DFT results

V₂GaC MAX phase, arsenic on the gallium site (As_Ga), 1 in 8 by r2SCAN+rVV10 => substitution energy E$_{sub}$ 0.13 eV
AlAsIn$_3$N$_3$ (space group P3m1, trigonal), sulfur atom occupying an arsenic lattice site, 1 out of 4 by DFT-r2SCAN => substitution energy E$_{sub}$ -1.58 eV
CuLa$_2$Si$_2$ (space group C2/m, monoclinic), gallium atom occupying a silicon lattice site (3-fold site), 1 out of 12 by AM05 (remark: doubtful: it includes the strain energy of another functional's geometry) => substitution energy E$_{sub}$ 0.55 eV
α-yttrium trialuminide, gallium atom occupying an aluminum lattice site, 1 out of 18 by DFT (LDA) (remark: doubtful: it includes the strain energy of another functional's geometry) => substitution energy E$_{sub}$ -0.18 eV